Simulation summary

[PBEsol] CoAl in R-3m, (10-10) surface, 3.9 Å film: work function = 4.36 eV